First-principles data

According to vdW-DF-C09, MgAg2In (Fm-3m, #225) has a volume of 19 Å³ per atom. At the DFT (PBE) level, TaNb2 (I4/mmm, #139) shows a minimum optical phonon frequency ω_min at the Γ point (imaginary modes negative) of 148.2 1/cm.